Li2CaMgBr4Cl2 [P1]; PET-MAD-S 1.6+D3(BJ) (machine-learned potential); polycrystalline shear wave velocity: 2.178 km s⁻¹; Debye temperature derived from elastic moduli: 250.0 K